DFT results

According to r2SCAN on HSE06 geometries, a defect pair of niobium replacing zirconium and an interstitial fluorine atom in m-ZrO2 (charge -1, spin 1/2, about C1 symmetry, nucleus: Nb with 7 O at 1.97 to 2.39 Å, part of the defect and with the most spin) has a net spin on the atom (in its Voronoi cell) of 0.738 electrons.
According to transition-state theory on r2SCAN+rVV10, the reaction Hf-O + CH3OH → Hf-OCH3 + H-O of one molecule with one Hf-O bond in HfSiO4 (amorphous) (at one 1.98 Å bond picked for a low transition state, with the attacked Hf bonded to 6 O, and the leaving O to 1 Si and 1 Hf at an angle of 142° to the bond) (remark: not checked against measurements; a learned potential made the glass; other bonds change too; the attacked bond doesn't fully break; a higher saddle may lie on the way; no tunnelling or back reaction) has a log10 of the prefactor in s⁻¹ (including the zero-point term, 25 °C) of 14.6, a log10 of the prefactor in s⁻¹ (including the zero-point term, 400 °C) of 13.5 and a log10 of the prefactor in s⁻¹ (including the zero-point term, 900 °C) of 13.2.